Computed values

Ru (P63/mmc), Sc migration by the vacancy mechanism, on Ru's site, paired with a vacancy of Ru | DFT-r2SCAN | scandium Bader net charge in the minimum-energy state 1.51 e | Sc magnetic moment in the lowest-energy configuration 0 μ_B | ΔV_rel (ground state) 0.8 Å³ | minimum Sc-Ru distance in the ground state 2.62 Å